Task: estimate the PBEsol result for the (11-20) surface plane of trigonal CoPtCu in P3m1, no. 156 (6.6 Å thick film).
Answer: work function 4.84 eV

Q: What does AM05 give for the (11-20) surface plane of rhombohedral LiCrSSe in R3m, no. 160 (3.6 Å thick film)?
A: The work function is 4.72 eV.

Q: What does PBE give for the (001) surface plane of orthorhombic SrCuO2 (6.0 Å thick film)?
A: The work function is 3.38 eV.

Task: estimate the r2SCAN+D3(BJ) result for the (010) surface plane of orthorhombic Ga2AsCl in Pmn21, no. 31 (8.4 Å thick film) (remark: doubtful: the cell's symmetry or starting geometry may have kept it from a lower structure).
Answer: work function 5.65 eV

Q: What does LDA give for the (111) surface of Te in Pm-3m (14.5 Å film)?
A: The work function is 4.90 eV.
In experiments on Te (A8, P3121), the work function is 4.76 eV (photoelectric).

Task: estimate the PBEsol result for the (110) surface plane of cubic copper(II) telluride (CuTe) in Fm-3m, no. 225 (9.5 Å thick film).
Answer: work function 4.67 eV

Q: What does optB88-vdW give for the (010) surface of IrCuGe2 in Pnnm (9.8 Å film)?
A: The work function is 4.71 eV.

Task: estimate the PBE+D3(BJ) result for a 2D form of 1T-Nb2CS2 (thickness of 2 layers).
Answer: work function 5.59 eV

Task: estimate the PBEsol result for a slab cut parallel to the (11-20) plane of calcium magnesium silicide (CaMgSi) (thickness t ≈ 9 Å (ordered-cell indices), Sc substitution at the outermost Mg sites).
Answer: work function 3.48 eV

Q: What does r2SCAN give for the (11-20) surface of RuCuAl4 in R-3m (8.1 Å film)?
A: The work function is 4.47 eV.

Q: What does r2SCAN give for the (010) surface plane of orthorhombic titanium disilicide (TiSi2) in Immm, no. 71 (15.4 Å thick film)?
A: The work function is 4.36 eV.
Measurements on TiSi2 (Fddd) find a work function of 4 eV (approximate mid-value of reported values).

Q: What does B3LYP give for the (0001) surface plane of hexagonal MoPb2 in P6222, no. 180 (12.6 Å thick film) (remark: doubtful: the cell's symmetry or starting geometry may have kept it from a lower structure)?
A: The work function is 3.90 eV.